Calculated properties

According to r²SCAN + transition-state theory, H interstitial in an amorphous In-Zn mixed oxide (In:Zn = 2:1 by moles of metal) (168-atom supercell, sample 1) (remark: a learned potential made the glass; the activation energy is too high, to judge by measurements) has a log10 of the defect diffusivity in cm²/s, charge +1, 100 °C of -15.8, a log10 of the defect diffusivity in cm²/s, charge +1, 200 °C of -12.9 and a log10 of the defect diffusivity in cm²/s, charge +1, 300 °C of -11.0. At the HISS + transition-state theory with r²SCAN prefactors level, oxygen vacancy in amorphous In–Ga–Zn–O (In:Ga:Zn = 1:3:2) (168-atom supercell, sample 2) (remark: a learned potential made the glass; not checked against measurements) shows a log10 of the effective defect diffusivity in cm²/s at 100 °C, Fermi level at the conduction band minimum, including trapping at charge 0 of -36.9. According to HSE06 + transition-state theory with r²SCAN prefactors, hydrogen interstitial defect in amorphous In-Sn-Zn oxide of metal composition In:Sn:Zn = 4:1:1 (sample average) (remark: a learned potential made the glass; the activation energy is too high, to judge by measurements on In-Ga-Zn oxides) has a log10 of the defect diffusivity in cm²/s, charge +1, 100 °C of -17.6, a log10 of the defect diffusivity in cm²/s, charge +1, 200 °C of -14.1, a log10 of the defect diffusivity in cm²/s, charge +1, 300 °C of -11.8 and a log10 of the defect diffusivity in cm²/s, charge +1, 400 °C of -10.3. At the HSE06 (relaxed in HSE06) + transition-state theory with r²SCAN prefactors level, low-density amorphous InGaZnO$_4$ (mass density 4.75 g/cm³) containing an H_i defect (168-atom supercell, sample 6) (remark: a learned potential made the glass; the activation energy is too high, to judge by measurements) shows a log10 of the defect diffusivity in cm²/s, charge +1, 100 °C of -20.2, a log10 of the defect diffusivity in cm²/s, charge +1, 200 °C of -16.3 and a log10 of the defect diffusivity in cm²/s, charge +1, 300 °C of -13.8. According to HSE06 (relaxed in HSE06) + transition-state theory with r²SCAN prefactors, oxygen vacancy in amorphous In–Ga–Zn–O (In:Ga:Zn = 2:1:1) (171-atom supercell, sample 4) (remark: a learned potential made the glass; not checked against measurements; the highest saddle's energy is only estimated; corrected for the glass's own relaxation) has a log10 of the effective defect diffusivity in cm²/s at 100 °C, Fermi level at the conduction band minimum, including trapping at charge 0 of -16.7, a log10 of the effective defect diffusivity in cm²/s at 200 °C, Fermi level at the conduction band minimum, including trapping at charge 0 of -13.5, a log10 of the effective defect diffusivity in cm²/s at 300 °C, Fermi level at the conduction band minimum, including trapping at charge 0 of -11.5 and a log10 of the effective defect diffusivity in cm²/s at 400 °C, Fermi level at the conduction band minimum, including trapping at charge 0 of -10.1. According to r²SCAN + transition-state theory, oxygen vacancy in amorphous Ga–Zn–O (Ga:Zn = 5:1) (174-atom supercell, sample 5) (remark: a learned potential made the glass; not checked against measurements; corrected for the glass's own relaxation) has a log10 of the defect diffusivity in cm²/s, charge +2, 100 °C of -20.2, a log10 of the defect diffusivity in cm²/s, charge +2, 200 °C of -16.4, a log10 of the defect diffusivity in cm²/s, charge +2, 300 °C of -13.9 and a log10 of the defect diffusivity in cm²/s, charge +2, 400 °C of -12.1. According to r²SCAN + transition-state theory, H interstitial in an amorphous Sn-Zn mixed oxide (Sn:Zn = 1:2 by moles of metal) (154-atom supercell, sample 5) (remark: a learned potential made the glass; the activation energy is too high, to judge by measurements on In-Ga-Zn oxides) has a log10 of the defect diffusivity in cm²/s, charge +1, 100 °C of -14.7, a log10 of the defect diffusivity in cm²/s, charge +1, 200 °C of -11.9, a log10 of the defect diffusivity in cm²/s, charge +1, 300 °C of -10.1 and a log10 of the defect diffusivity in cm²/s, charge +1, 400 °C of -8.9.